DFT results

CaMn2P2 [P-3m1]; r2SCAN meta-GGA; me*: 1.02 m₀
Pb2InSnTe4 [R-3m]; DFT (PBE); volume: 33.6 A^3/atom
K2Pd3Te4 [R-3m], gap: HSE06, wavelength: 589, thickness: 500; r2SCAN+rVV10 with independent particles and HSE06's gap, where absorption reaches 1 per μm (remark: by direct transitions alone, 0.68 eV above the indirect gap); photon energy at α = 1 × 10⁴ cm⁻¹: 1.48 eV
CaNi2 [P6/mmm]; r2SCAN meta-GGA; formation enthalpy: -0.01 eV/atom
CsAlMo2O8 [P-3m1]; r2SCAN meta-GGA; crystal density: 3.66 g/cm3; energy of cohesion: 5.64 eV/atom
CdCl2 [R-3m]; r2SCAN+rVV10 with independent particles and HSE06's gap, where absorption reaches 1 per μm (remark: by direct transitions alone, 0.25 eV above the indirect gap); photon energy at α = 1 × 10⁴ cm⁻¹: 5.17 eV
Bi2Si2O7 [C2/m]; HSE06 hybrid DFT; calculated E_gap: 3.49 eV
triclinic TlSbS2; HSE06+D3; formation enthalpy: -0.38 eV/atom
BaCdSbH [P3m1]; QSGW with the vertex; bandgap Eg (QSGW + vertex): 1.80 eV; vertex-corrected QSGW direct band gap: 1.84 eV
Na2Sr2Tl [I4/mmm]; DFT (PBEsol); formation enthalpy: -0.20 eV/atom
Tl2HgZnS4 [P3m1]; r2SCAN+rVV10; crystal density: 7.01 g/cm3; ΔE vs. competing phases: 61 meV/atom; energy of cohesion: 2.84 eV/atom
MnVTe2 [P-3m1]; r2SCAN+rVV10, averaged at 300 K; direction-averaged hole mass: 0.62 m₀
CaLuAgS3 [C2/m]; DFT (PBEsol); total magnetic moment per atom: 0.00 μB/atom
Lu7Y2Pd6Cu [P4/mmm]; r2SCAN meta-GGA; formation enthalpy: -0.71 eV/atom
gamma-GeSe [P6_3mc]; rev-vdW-DF2; crystal density: 5.27 g/cm3; ΔE vs. competing phases: 22 meV/atom; vs observed: GeSe (orthorhombic, Pnma): density 5.6 g/cm³ (298 K)
Bi2S3 [R-3m]; HSE06 hybrid DFT; calculated E_gap: 1.35 eV; vs observed: Bi2S3 (Pnma): band gap 1.3 eV (direct)